(2×2)-O_hcp/Ru(0001) at θ_O = 0.25, Cl atom (in Cl2Ge; bonded to Ge, and to Ru of the surface) of reacted GeCl4 (split into Cl2Ge (on O and Ru) and 2 × Cl (on Ru)), coverage 0.99 per nm² / r2SCAN+rVV10 (remark: other products may be lower) / bond length Cl-Ge 2.42 Å / bond length Cl-Ru (to the surface) 2.48 Å / height above the adsorbate-free surface's top heavy atom 1.3 Å